Simulation summary

Compound, Symmetry, System, Functional, Remark, Result
transition state of the gas-phase ligand exchange Ru(C2H5)Cp(CO)2 + SiH2Cl2 → RuHCp(CO)2 + SiHCl2CH2CH3, -, singlet pathway, ωB97X-D3(BJ), -, d(Ru–C) of the breaking bond 2.35 Å; Mayer bond index of the breaking Ru···C bond 0.41; d(Si–H) of the breaking bond 1.89 Å; Mayer bond index of the breaking Si···H bond 0.26; distance between the Ru and H atoms of the bond being made 1.61 Å; Ru–H Mayer bond order (forming bond) 0.63
As substituting for Si at the Σ5 (001) twist grain boundary in diamond-cubic Si, -, "substituting for Si 0.7 Å from the boundary plane, charge +1, one solute atom per 1.48 nm²", r2SCAN, not checked against measurements; no finite-size charge correction, energy of the segregated solute minus that of the solute on a substitutional site in bulk Si -0.26 eV
non-crystalline In-Zn oxide of metal composition In:Zn = 1:5, -, "O atom (bonded to 2 In and 1 Zn; 3.04 Å from the defect) at an O vacancy (charge +2; the missing O was bonded to 3 In and 2 Zn; nearest metals In at 2.5 Å, In at 2.5 Å, Zn at 2.5 Å, In at 2.6 Å and Zn at 2.7 Å)", HSE06 on r²SCAN geometries, such values missed their lab check; a learned potential made the glass, ¹⁷O quadrupolar coupling constant C_Q 5.42 MHz
amorphous SiO2 with 4.1 OH per nm², -, "etch step (*O)3SiF + HCOOH(g) → (*O)2SiF(OCHO) + *OH (HCOOH breaking the Si-O back bond), at the Si that starts bonded to F at 1.59, O at 1.60, O at 1.61 and O at 1.63 Å, whose 1.63 Å bond breaks, 1.45 nm² cell", HSE06-D3(BJ)//r²SCAN+rVV10 with a ωB97M-V cluster correction, "not checked against measurements; one patch of a glass that a learned potential made; one site of one small amorphous model; the reference surface relaxed to a lower form; the surface is metastable, as it has a lower form", reactant adsorption energy (negative if bound) -0.80 eV; ΔE (separated reactants → product) -0.86 eV
beta-Si3N4, P63/m, "Ti on Si's site next to a vacancy of N, charge 0, spin 1/2, on the N site with 3 Si at a mean 1.73 Å, about Cs symmetry, nucleus: N with 2 Si at 1.71 Å and 1 Ti at 2.00 Å, 2.0 Å from the atom with the most spin", DD-PBE0 on HSE06 geometries, -, ¹⁴N Fermi contact hyperfine constant -0.92 MHz; nitrogen-14 anisotropic hyperfine parameter (A∥ − a)/2 2.66 MHz; ¹⁴N nuclear quadrupole coupling constant -1.74 MHz; net spin within the atom's Voronoi cell 0.053 electrons
SiCl2 adsorbed on Mo(111), -, -, RPBE//rev-vdW-DF2, "the same calculation in rev-vdW-DF2 missed its lab check on binding energies; some starts fell apart, so it may be short-lived", "ΔG_ads (harmonic approximation, 200 °C, 10 Pa) -1.32 eV; ΔG_ads (harmonic approximation, 300 °C, 10 Pa) -1.07 eV; ΔG_ads (harmonic approximation, 400 °C, 10 Pa) -0.82 eV"
the gas-phase dissociation AlCl2(OH) → AlCl2 + OH, -, -, ωB97M-V//ωB97X-D3(BJ), not checked against measurements, bond dissociation energy D_0 5.46 eV
oxidation of Ge(GeH3)2(OH)–SiH3 (SiGe model cluster) at the Ge–Si bond by CH3COOOH(aq), -, "stepwise oxidation mechanism, 3 additional explicit waters, etchant concentration 1 mol/L", ωB97M-V/SMD//B3LYP-D4, this method missed its lab check; the vibrations don't confirm a saddle; ωB97M-V's barriers for Ge and SiGe are far above those from measured etch rates, "gas-phase electronic energy term in the Gibbs free energy barrier ΔG‡ at 25 °C -0.8 kJ mol⁻¹; solvation contribution to the Gibbs free energy of activation (implicit solvent, 25 °C) 7.7 kJ mol⁻¹; zero-point energy contribution to the Gibbs free energy of activation at 25 °C 6.5 kJ mol⁻¹; thermal enthalpy part of the Gibbs energy barrier at 25 °C -2.4 kJ mol⁻¹; −TΔ‡S (25 °C) 61.3 kJ mol⁻¹"
a-HfO2 (6.7 OH/nm²), -, "reaction MoCl5 → MoCl4* + Cl* at a full inhibitor layer of butanethiol (bound by BuSH + OH* → C4H9S* + H2O; 3.3 per nm²), 1.19 nm² supercell, gas pressure 10 Pa", transition-state theory on HSE06-D3(BJ)//r²SCAN+rVV10, "not checked against measurements; from a constrained structure, not a true saddle; one patch of a glass that a learned potential made; other bonds change too; the product can fall back, so it assumes a further step that takes 1 s; with estimated vibrations", "log10 of net reaction events per site per second at 250 °C, disregarding competing reactions -6.8; log10 of net reaction events per site per second at 400 °C, disregarding competing reactions -7.5; log10 of net reaction events per site per second at 550 °C, disregarding competing reactions -8.6"
"SiPh(OMe)3 adsorbed on hydroxylated anatase TiO2(001), with 4.7 terminal OH per nm²", -, "coverage 0.39 per nm², intact", RPBE-D3//r²SCAN+rVV10, not checked against measurements; the real surface's reconstruction is left out, "energy of adsorption, negative when adsorption is favorable -0.96 eV"
product complex of the gas-phase reaction Hf(N(CH3)2)3Cp + SiH3NHSiH3 → Hf(N(SiH3)2)(N(CH3)2)2Cp + HN(CH3)2, -, singlet; second reactant: a molecular model of an imide bridge; surface modeled: silicon nitride, r²SCAN-D4//ωB97X-D3(BJ), not checked against measurements, enthalpy relative to the separated reactants at 298 K -58.9 kJ mol⁻¹
free pair of neutral beryllium and oxygen atoms, -, "zero of energy at infinitely separated atoms, lowest electronic state obtained", scalar-relativistic CCSD(T), not checked against measurements, two-body interaction energy at 0.05 Å separation 6744.3 eV; two-body interaction energy at 0.15 Å separation 1388.3 eV; two-body interaction energy at 0.2 Å separation 819.0 eV; two-body interaction energy at 0.25 Å separation 515.6 eV; two-body interaction energy at 0.3 Å separation 341.7 eV; two-body interaction energy at 0.35 Å separation 237.1 eV